Computed values

We ran r2SCAN+rVV10 on a single W adatom on Cu(111) with Ta in a quarter of its top layer (remark: not checked against measurements; a lower route may have been missed; a lower site may have been missed; the adatom is metastable, as it's lower once it enters or rearranges the surface; it may sink or react before it hops; the adatom is partly embedded, or the surface buckles under it; the added element's arrangement is assumed) and found that its hopping barrier along the easiest diffusion direction is 0.666 eV and its Ea (exchange mechanism, adatom with surface atom) is 0.951 eV.
When a single Sn adatom on H-terminated Si(111) (one H per surface Si atom) is calculated with r2SCAN+rVV10 (remark: this method missed its lab check on barriers; the search for paths was incomplete; a lower route may have been missed; it has partly or wholly broken a bond of the surface; assumes that the spin changes freely along the path), the hopping barrier along the easiest diffusion direction is 0.869 eV.
We ran r2SCAN+rVV10 on a single W adatom on the Ta(110) surface whose outermost layer is one-quarter Ti (remark: not checked against measurements; the slab's magnetism may be an artefact; the added element's arrangement is assumed) and found that its hopping barrier along the easiest diffusion direction is 0.862 eV.
When an isolated Mn adatom on the bare GaAs(110) surface is calculated with DFT (PBEsol) (remark: the same calculation in r2SCAN+rVV10 missed its lab check on barriers), the hopping barrier along the easiest diffusion direction is 0.358 eV and the second-lowest directional hopping barrier for surface diffusion is 1.187 eV.
We ran r2SCAN+rVV10 on a single Mo adatom on Au(111) under 3% of biaxial compression (remark: not checked against measurements; the adatom is metastable, as it's lower once it enters or rearranges the surface) and found that its hopping barrier along the easiest diffusion direction is 0.028 eV.
When the Co adatom on pseudomorphic 2 ML Ru/Rh(111) is calculated with RPBE (remark: not checked against measurements; the added element's arrangement is assumed), the hopping barrier along the easiest diffusion direction is 0.255 eV.
When a single germanium atom on the (100) face of iridium is calculated with DFT (PBEsol) (remark: the same calculation in r2SCAN+rVV10 missed its lab check on barriers), the hopping barrier along the easiest diffusion direction is 0.941 eV and the Ea (exchange mechanism, adatom with surface atom) is 1.609 eV.
We ran RPBE on a single Nb adatom on bare W-terminated WC(0001) (remark: the same calculation in r2SCAN+rVV10 missed its lab check on barriers) and found that its hopping barrier along the easiest diffusion direction is 0.369 eV.
We ran rev-vdW-DF2 on a single Ir adatom on monolayer MoS2 under 1.5% of biaxial tension (remark: the same calculation in r2SCAN+rVV10 missed its lab check on barriers) and found that its hopping barrier along the easiest diffusion direction is 0.959 eV.
When an isolated Mn adatom on a 1T-SnS2 monolayer is calculated with DFT (PBEsol) (remark: the same calculation in r2SCAN+rVV10 missed its lab check on barriers; a closer site of lower spin may have been missed), the hopping barrier along the easiest diffusion direction is 1.105 eV.
When a single niobium atom on the (110) face of tungsten is calculated with DFT (PBEsol) (remark: the same calculation in r2SCAN+rVV10 missed its lab check on barriers), the hopping barrier along the easiest diffusion direction is 0.645 eV.
When a single Au atom adsorbed on the Ag(111) surface at a biaxial tensile strain of 1.5% is calculated with r2SCAN+rVV10 (remark: not checked against measurements), the hopping barrier along the easiest diffusion direction is 0.086 eV.
We ran rev-vdW-DF2 on a single Au adatom on monolayer WS2 under 1.5% of biaxial tension (remark: the same calculation in r2SCAN+rVV10 missed its lab check on barriers) and found that its hopping barrier along the easiest diffusion direction is 0.062 eV.
We ran RPBE on a single Co adatom on the Ru(0001) surface whose outermost layer is one-quarter Cu (remark: not checked against measurements; the added element's arrangement is assumed) and found that its hopping barrier along the easiest diffusion direction is 0.692 eV.
When a single chromium atom on the (111) face of palladium is calculated with RPBE (remark: the same calculation in r2SCAN+rVV10 missed its lab check on barriers; the slab's magnetism may be an artefact), the hopping barrier along the easiest diffusion direction is 0.071 eV.
When a single Mn adatom on Al(111) under 1.5% of biaxial compression is calculated with r2SCAN+rVV10 (remark: not checked against measurements), the hopping barrier along the easiest diffusion direction is 0.034 eV.